TiMoGe2Si2 (C2), (100) surface, 8.4 Å film by PBEsol → surface energy σ 1.76 J/m²
GdFeO3-type SRO (001), slab thickness = 5.6 Å by PBE → surface energy σ 0.96 J/m²
lanthanum lutetium oxide (LaLuO₃) (#11), (010) surface plane, slab thickness = 5.6 Å by r2SCAN → surface energy σ 1.35 J/m²
orthorhombic NiGe (Pnma), (010) surface, 6.9 Å film by WC (remark: doubtful: it includes the strain energy of another functional's geometry) → surface energy σ 1.69 J/m²
strontium digermanide (SrGe₂) (#164), (112̄0) surface plane, slab thickness = 4.1 Å by LDA (remark: doubtful: it includes the strain energy of another functional's geometry) → surface energy σ 0.84 J/m²
rammelsbergite (nickel diarsenide), (010) surface plane, slab thickness = 5.8 Å by r2SCAN (remark: doubtful: it includes the strain energy of another functional's geometry) → surface energy σ 1.11 J/m²
TiGeSi (100) (#43), slab thickness = 6.1 Å by PBEsol → surface energy σ 2.07 J/m²
FeAs₄ (001) (#15), slab thickness = 20.7 Å by SevenNet-0 (machine-learned potential) → surface energy σ 0.71 J/m²